| compound | space group | system | method | remark | result |
|---|---|---|---|---|---|
| Fe3Te4 | R-3 | chlorine substituting for tellurium (3-fold site), 1-in-16 replacement | DFT-r2SCAN | - | substitution energy -0.9 eV |
| Sc2ZrN2(11-20) | R-3m | 8.0 Å thick film | DFT-HSE06 | doubtful: it includes the strain energy of another functional's geometry | surface energy 2.1 J/m2 |
| Ti6CN2O3(100) | C2/m | 6.4 Å thick film | r²SCAN+D3(BJ)-ATM | - | density of states within about 0.2 eV of the Fermi level 0.500 states/eV per atom |
| MgLa3Bi5 | P63/mcm | Cd substituting for Bi (8-fold site), 1 in 20 | DFT-HSE06 | - | substitution energy 0.3 eV |
| NbAu2(001) | Cmcm | 7.2 Å thick film | DFT-PBEsol | - | surface energy 1.3 J/m2 |
| GeSeS | Pc | - | r²SCAN+D3(BJ) | - | volume 26 Å³/atom |
| Mg2Zn5O7 | Immm | - | SevenNet-l3i5 (machine-learned potential) | - | formation energy -1.7 eV/atom |
| VMn3Te8 | - | neutral V-on-Mn antisite in a sheet, 36-atom cell, from the pure elements | GAM | doubtful: it includes the strain energy of another functional's geometry | formation energy 0.0 eV |
| MnP-type platinum monogermanide | - | - | DFT-r2SCAN | - | density of states within about 0.2 eV of the Fermi level 0.234 states/eV per atom |
| Rb2LaOsO6 | Fm-3m | - | DFT-r2SCAN | - | formation energy -2.1 eV/atom |
| TiMo2TaS8 | P-6m2 | antimony substituting for molybdenum, 1-in-6 replacement | DFT-HSE06 | doubtful: it includes the strain energy of another functional's geometry | substitution energy 5.2 eV |
| Rb2CdO2 | Pbcn | (001) surface, 12.6 Å film | DFT-HSE06 | - | theoretical smallest direct gap 2.372 eV |
| Ca3NbN3 | Cmcm | neutral calcium vacancy (4-fold site), cell size N_atoms = 28 | DFT-HSE06 | - | theoretical gap between filled and empty levels 0.000 eV; largest spin moment on one atom 0.116 μB |
| silver gallium oxide(100) | Pna21 | 13.6 Å thick film | DFT (LDA) | - | electron affinity 5.7 eV |
| CaHgSn | - | (10-10)-oriented film, approximately 8 Å thick, with Au on the outermost Hg sites | PBEsol+D3(BJ) | - | theoretical band gap 0.0 eV |
| Sr2AgCu3Sb4 | P-4m2 | neutral Cu vacancy (4-fold site), 30-atom cell, from the pure elements | r²SCAN+SOC | doubtful: it includes the strain energy of another functional's geometry | formation energy 0.2 eV |
| Au3Cu2In | Cmmm | (010) surface, 19.4 Å film | DFT-PBEsol | - | density of states within about 0.2 eV of the Fermi level 0.316 states/eV per atom |
| KB2TaO6 | Pmn21 | P substituting for O (site 2 of 4), 1 in 24 | DD-r²SCANH | doubtful | theoretical widest gap near the Fermi level 3.381 eV |
| Na2TlBiI6 | R3 | neutral iodine vacancy (site 1 of 2), cell size N_atoms = 30 | DD-r²SCANH | - | theoretical widest gap near the Fermi level 2.369 eV; theoretical gap between filled and empty levels 2.369 eV; net spin moment of the cell 1 μB; largest spin moment on one atom 0.416 μB |
| CaY2Ru | - | (110) film, about 10 Å thick (on the ordered crystal's own axes), with Ba for the outermost Ca | DFT (LDA) | - | work function 2.9 eV |
| TiNb2Cu | P4mm | (110) surface, 9.2 Å film | optB88-vdW | - | work function 4.2 eV |
| Sc2CuGa2(010) | C2/m | 4.1 Å thick film | PET-OMat-S (machine-learned potential) | - | surface energy 1.4 J/m2 |
| double perovskite MgLa2PtO6 | - | copper substituting for magnesium, 1-in-4 replacement | DFT-r2SCAN | - | substitution energy 5.0 eV |
| Fe3Co5 | P3m1 | - | DFT-PBEsol | without LO-TO splitting | highest zone-center phonon 322 cm-1 |